Simulation summary

formula & space group & case & theory & remark & result \\
\hline
Mo1 S3 Se1 W1 & - & two-dimensional (2D) nanosheet, +2% uniaxial strain in its plane, at right angles to a shortest lattice vector & r2SCAN & doubtful & E$_{vac}$ − E$_{VBM}$ 6.01 eV \\
As2 Fe2 Se1 Te1 & P$\bar{1}$, #2 & - & PBEsol & - & theoretical energy band gap 0.47 eV \\
C6 Nb2 Si3 W1 & P3m1, #156 & - & r2SCAN & - & a 3.185 Å; c-axis length 16.39 Å; density 6.064 g/cc; average distance from each atom to its closest neighbor 1.953 Å; shortest Si–neighbor distance in the first coordination shell 1.904 Å; largest Si–ligand distance in the first coordination shell 1.931 Å \\
C6H3Cl2NO2 & P21/m & at 6 GPa & PET-OMat-S+D3(BJ) (machine-learned potential) & - & lowest zone-center optical phonon frequency (negative if imaginary) 47.59 cm⁻¹ \\
Ag8 Cu1 Sn3 & P3m1, #156 & at 2 GPa & M06-SX & doubtful & DOS within ~0.4 eV of E$_F$ 0.206 states/eV per atom \\
Sn3 Ta2 Te10 & P$\bar{3}$m1, #164 & - & vdW-DF3-opt1 & doubtful: it includes the strain energy of another functional's geometry & heat of formation -0.14 eV/atom \\
SrLaFeSnO6 & Pc & - & HSE06 & not the ground state & heat of formation -2.48 eV/atom \\
Ta2Nb3 & I4/mmm & - & PET-OMat-S (machine-learned potential) & - & lowest zone-center optical phonon frequency (negative if imaginary) 50.26 cm⁻¹ \\
Ir1 Pd3 Si4 Zr2 & P$\bar{4}$m2, #115 & - & PET-OMat-S (machine-learned potential) & without LO-TO splitting & highest optical phonon frequency at Γ 442 cm⁻¹ \\
Nb1 O12 P6 & R$\bar{3}$, #148 & -1.2% biaxial strain in the (0001) plane & rev-vdW-DF2 & - & mean atomic volume 14.1 A^3/atom \\
Cd2Zn3S3Te2 & R3m & - & r2SCAN & - & heat of formation -0.72 eV/atom \\
Ag1 Al8 Ni6 Rh1 & Cmmm, #65 & - & PET-OMat-S (machine-learned potential) & - & lowest zone-center optical phonon frequency (negative if imaginary) 74.78 cm⁻¹ \\
NaC$_9$H$_7$O$_7$ & P$\bar{1}$, #2 & - & PBEsol & doubtful & directional harmonic mean hole mass ⟨1/m$_h$*⟩⁻¹ 2.529 m₀ \\
Hf1 Se6 Ta1 Zr1 & Cm, #8 & - & rVV10 & - & mean atomic volume 24.7 A^3/atom \\
Cr2 Hf3 In3 & Immm, #71 & spins alternating (001) planes & HSE06 & doubtful: it includes the strain energy of another functional's geometry & energy difference ΔE relative to the ferromagnetically initialised solution 70.07 meV per Cr atom \\
Ag2 Co2 Se6 Ti1 & P$\bar{3}$1m, #162 & - & rMS-RPBEl & doubtful: it includes the strain energy of another functional's geometry & heat of formation -0.33 eV/atom \\